Calculated properties

GGA-PBEsol gives a (100)-oriented tetragonal Ti$_{2}$Mo$_{2}$CN surface (I-4m2) (8.4 Å film) a density of states within about 0.2 eV of the Fermi level of 0.734 states/eV per atom.
AM05 predicts that the (010) surface of WMoGeSi3 (Amm2) (6.8 Å film) has a density of states within about 0.2 eV of the Fermi level of 0.697 states/eV per atom.
r²SCAN gives a (110)-oriented orthorhombic MnCoB$_{4}$ surface (Pmm2) (7.1 Å film) a density of states within about 0.2 eV of the Fermi level of 0.369 states/eV per atom.
r²SCAN predicts that the (110) surface of WSnTe4 (Imma) (11.1 Å film) (remark: doubtful: the cells may differ in a second way, such as a distortion that only some of them made, so their differences needn't come from the stated change) has a density of states within about 0.2 eV of the Fermi level of 0.332 states/eV per atom.
GGA-PBE gives a (111) film of NbIr3 (about 9 Å thick, with Co for the outermost Ir) a density of states within about 0.2 eV of the Fermi level of 1.087 states/eV per atom and a spin polarisation near the Fermi level of -48.00 %.
vdW-DF2 predicts that a (101)-oriented tetragonal Ni$_{2}$B surface (I4/mcm) (4.8 Å film) has a density of states within about 0.2 eV of the Fermi level of 0.504 states/eV per atom.
GGA-PBEsol gives a (111) film of Ag3Zn (about 9 Å thick, with Pt for the outermost Ag) (remark: doubtful) a density of states within about 0.2 eV of the Fermi level of 0.356 states/eV per atom.
GGA-PBE predicts that the (110) surface of CoNiAl2 (P4/mmm) (8.2 Å film) has a density of states within about 0.2 eV of the Fermi level of 0.537 states/eV per atom, a spin polarisation near the Fermi level of 8.21 % and a largest spin moment on one atom of 0.367 μB.
GGA-PBEsol predicts that a (101)-oriented tetragonal RbAu$_{4}$In$_{2}$ surface (I4/mcm) (12.1 Å film) (remark: doubtful) has a density of states within about 0.2 eV of the Fermi level of 0.315 states/eV per atom.
PW91 predicts that the (100) surface of CaGa (Cmcm) (5.9 Å film) has a density of states within about 0.2 eV of the Fermi level of 0.397 states/eV per atom.
GGA-PBEsol gives a (0001) film of HfSn2 (about 13 Å thick, with Si for the outermost Sn) a density of states within about 0.2 eV of the Fermi level of 0.638 states/eV per atom.
DFT-LDA predicts that a (11-20)-oriented α-Ti surface (8.7 Å film) (remark: doubtful) has a density of states within about 0.2 eV of the Fermi level of 1.097 states/eV per atom.
PBE+D3(BJ)+SOC gives a (001)-oriented face-centered cubic Cd surface (13.5 Å film) (remark: doubtful) a density of states within about 0.2 eV of the Fermi level of 0.392 states/eV per atom.
GGA-PBE predicts that a (001)-oriented rutile-type RuO$_{2}$ surface (4.7 Å film) has a density of states within about 0.2 eV of the Fermi level of 0.722 states/eV per atom.
GGA-PBE gives the (0001) surface of hcp Mn (P63/mmc) (4.0 Å film) (remark: doubtful) a density of states within about 0.2 eV of the Fermi level of 1.397 states/eV per atom.
GGA-PBEsol predicts that a (100)-oriented monoclinic W$_{3}$Ge$_{2}$Si$_{4}$ surface (C2/m) (16.0 Å film) has a density of states within about 0.2 eV of the Fermi level of 0.525 states/eV per atom.
GGA-PBE predicts that orthorhombic VNbO$_{4}$ (Imm2) (remark: doubtful) has a density of states within about 0.2 eV of the Fermi level of 0.172 states/eV per atom and a spin polarisation near the Fermi level of 89.83 %.
LDA+U predicts that a 2D form of tetragonal CuSnO$_{2}$ (P4mm) (3 layers) (remark: doubtful) has a density of states within about 0.2 eV of the Fermi level of 0.314 states/eV per atom.
GGA-PBE gives a (0001)-oriented hcp Cu surface (P6$_{3}$/mmc) (12.5 Å film) a density of states within about 0.2 eV of the Fermi level of 0.331 states/eV per atom.
GGA-PBEsol predicts that a (111)-oriented cubic Mg$_{3}$Sc surface (Pm-3m) (5.2 Å film) has a density of states within about 0.2 eV of the Fermi level of 1.329 states/eV per atom.
GGA-PBEsol predicts that a (001) film of SrSi2 (about 8 Å thick, with Ge for the outermost Si) has a density of states within about 0.2 eV of the Fermi level of 0.635 states/eV per atom.
LDA+SOC gives a sheet of MoReS4 (Pmma) (2 layers) a density of states within about 0.2 eV of the Fermi level of 0.464 states/eV per atom.
DFT-LDA predicts that a (100)-oriented tetragonal BaNi$_{2}$P$_{2}$ surface (I4/mmm) (4.0 Å film) has a density of states within about 0.2 eV of the Fermi level of 0.442 states/eV per atom.
PW91 gives a (0001)-oriented dhcp Al surface (4.7 Å film) (remark: doubtful) a density of states within about 0.2 eV of the Fermi level of 0.608 states/eV per atom.
PBE+D3 predicts that a (100)-oriented tetragonal SrAl$_{4}$ surface (I4/mmm) (6.6 Å film) (remark: doubtful) has a density of states within about 0.2 eV of the Fermi level of 0.555 states/eV per atom.
r²SCAN predicts that orthorhombic ordered W$_{0.2}$Mo$_{0.8}$C (Amm2) has a density of states within about 0.2 eV of the Fermi level of 0.188 states/eV per atom.
PBE+rVV10L gives a thin (001)-oriented layer of TiAl$_{4}$ (about 10 Å thick ({310} on the underlying cubic axes), with Ni for the outermost Al) a density of states within about 0.2 eV of the Fermi level of 0.829 states/eV per atom.
GGA-PBE predicts that a (10-10)-oriented trigonal HfTa$_{2}$O$_{6}$ surface (P-3m1) (9.4 Å film) has a density of states within about 0.2 eV of the Fermi level of 0.425 states/eV per atom.
DFT-LDA gives a (110)-oriented tetragonal HfTaB$_{2}$ surface (P4/mmm) (7.0 Å film) (remark: doubtful) a density of states within about 0.2 eV of the Fermi level of 0.699 states/eV per atom.
DFT-LDA predicts that Ca2ZnSn (Amm2) has a density of states within about 0.2 eV of the Fermi level of 0.623 states/eV per atom and a mean Fermi velocity of 4.194 10⁵ m/s.
PBE+D3 gives orthorhombic ordered BaSi$_{1.5}$Ge$_{0.5}$ (Imm2) a density of states within about 0.2 eV of the Fermi level of 0.303 states/eV per atom.
optB88-vdW predicts that MnP-type RhGe has a density of states within about 0.2 eV of the Fermi level of 0.464 states/eV per atom.